r²SCAN+rVV10 run on HfO2(-111) (monoclinic phase, bare surface), top Hf atom (originally bonded to 6 O) carrying 1 Me2amd (the surface has 1 H on its O atoms; Me2amd = N,N'-dimethylacetamidinate), 1.31 nm² cell finished: Hf Bader charge = 2.74 e, total ligand charge from Bader analysis = -0.63 e, displacement of the Hf atom away from the surface = 0.07 Å, minimum Hf-surface bond length = 2.11 Å, number of bonds still linking the Hf atom to the surface = 6
r²SCAN+rVV10 run on clean amorphous HfO2 surface, top Hf atom (originally bonded to 5 O) carrying 1 tfac (the surface has 1 H on its O atoms; tfac = trifluoroacetylacetonate), 1.19 nm² cell (remark: one patch of a glass that a learned potential made) finished: Hf Bader charge = 2.74 e, total ligand charge from Bader analysis = -0.73 e, displacement of the Hf atom away from the surface = 0.11 Å, minimum Hf-surface bond length = 2.05 Å, number of bonds still linking the Hf atom to the surface = 5
r²SCAN+rVV10 run on (100) surface of HfF4, top Hf atom (originally bonded to 6 F) carrying 1 hfac (the surface has 1 F fewer), 1.52 nm² cell finished: Hf Bader charge = 2.90 e, total ligand charge from Bader analysis = -0.62 e, displacement of the Hf atom away from the surface = 0.02 Å, minimum Hf-surface bond length = 2.03 Å, number of bonds still linking the Hf atom to the surface = 5
r²SCAN+rVV10 run on amorphous HfF4, top Hf atom (originally bonded to 6 F) carrying 3 hfac (the surface has 3 F fewer), 1.39 nm² cell (remark: a state may be metastable; crowded by its periodic images; includes a rearrangement of the surface; one site of one small amorphous model) finished: Hf Bader charge = 2.85 e, total ligand charge from Bader analysis = -2.02 e, displacement of the Hf atom away from the surface = 0.93 Å, minimum Hf-surface bond length = 2.04 Å, number of bonds still linking the Hf atom to the surface = 2
r²SCAN+rVV10 run on amorphous HfOF2, top Hf atom (originally bonded to 6 F) carrying 4 hfac (the surface has 4 F fewer), 1.39 nm² cell (remark: a state may be metastable; crowded by its periodic images; one site of one small amorphous model) finished: Hf Bader charge = 2.85 e, total ligand charge from Bader analysis = -2.82 e, displacement of the Hf atom away from the surface = 2.64 Å, minimum Hf-surface bond length = 2.11 Å, number of bonds still linking the Hf atom to the surface = 1